When MoGeSi (I4mm) (+1.6% biaxial strain in the (001) plane) is calculated with DFT-PBEsol, the strain energy is 9.505 meV atom⁻¹ and the ⟨σ∥⟩ (tension positive) is 6.746 GPa.
We ran PBE+U on F6 Fe1 K1 Mn1 (No. 15) and found that its magnetic moment per atom is 0.00 μ_B/atom.
When Mo2 Se10 Ta2 Ti1 (No. 156) is calculated with vdW-DF-cx, the density of electronic states g(E) within roughly 0.4 eV on either side of the Fermi level is 0.495 states/eV per atom.
When CaGe2 (Cmmm) is calculated with revTPSS, the ΔHf is -0.47 eV atom⁻¹.
We ran DFT-PBE on C7 Ge1 Si8 (No. 6) ([001] axis strained uniaxially by +2.25%) and found that its density of electronic states g(E) within roughly 0.4 eV on either side of the Fermi level is 0.087 states/eV per atom, its strain energy is 5.637 meV atom⁻¹ and its uniaxial stress (+ tensile, − compressive) is 6.960 GPa.
We ran DFT-PBEsol on HfSn2SiO8 (Cmmm) and found that its static dielectric constant is 21.5.
When NaLaTi2O6 (P4/mmm) (-1.6% uniaxial strain along [110]) is calculated with DFT-PBEsol, the unit cell dimension a is 3.828 angstrom, the lattice parameter c is 7.829 angstrom, the volumetric mass density is 5.119 g/cm3, the nearest-neighbor distance averaged over all atoms is 2.070 angstrom, the minimum distance from Na to its nearest neighbors is 2.679 angstrom and the longest Na–X distance (X = first-shell neighbor) is 2.839 angstrom.
We ran PBE0 on Ga1 In2 P1 Sb2 (No. 119) ([001] axis strained uniaxially by -2%) and found that its theoretical direct band gap is 1.001 eV.